{"formula": "Gd₂O₃", "sg": "P-4m2", "xc": "SevenNet-l3i5 (machine-learned potential)", "formation energy per atom [eV/atom]": -3.3, "measured": "Gd2O3 (phase not stated): formation enthalpy = -1816 kJ/mol (from heat of combustion of Gd metal, per Gd atom)"}
{"formula": "YMn₂Si₂", "sg": "I4/mmm", "xc": "PBEsol", "formation energy per atom [eV/atom]": -0.7}
{"formula": "ordered Co₂Ge₀.₅Si₀.₅", "sg": "Pmn2₁", "xc": "SevenNet-0 (machine-learned potential)", "formation energy per atom [eV/atom]": -0.3}
{"formula": "ScCuZr₂O₆", "sg": "I-42m", "xc": "RPBE", "remark": "doubtful: it includes the strain energy of another functional's geometry", "formation energy per atom [eV/atom]": -2.5}
{"formula": "CuZnO₂", "sg": "P3m1", "xc": "r2SCAN+D4", "remark": "doubtful: it includes the strain energy of another functional's geometry", "formation energy per atom [eV/atom]": -1.1}
{"formula": "RhAgCuIn", "sg": "Pmmm", "xc": "LAK", "remark": "doubtful: it includes the strain energy of another functional's geometry", "formation energy per atom [eV/atom]": -0.1}
{"formula": "rock-salt CsBr", "sg": "Fm-3m", "xc": "PET-OMat-S+D3(BJ) (machine-learned potential)", "formation energy per atom [eV/atom]": -2.0, "measured": "CsBr (Pm-3m): formation enthalpy = -394.6 kJ/mol (298 K)"}
{"formula": "ZnHgTe2", "sg": "P3m1", "xc": "PET-MAD-S 1.6 (machine-learned potential)", "formation energy per atom [eV/atom]": -0.4}
{"formula": "BaCdPF", "sg": "P4/nmm", "xc": "PET-MAD-S 1.6 (machine-learned potential)", "formation energy per atom [eV/atom]": -2.1}
{"formula": "Al3PAsSb", "sg": "P3m1", "xc": "PBE", "formation energy per atom [eV/atom]": -0.4}
{"formula": "Ge₃SSeTe", "sg": "I4mm", "xc": "PBE", "formation energy per atom [eV/atom]": -0.1}
{"formula": "TiNbC₂", "sg": "R-3m", "xc": "PBEsol", "formation energy per atom [eV/atom]": -0.8}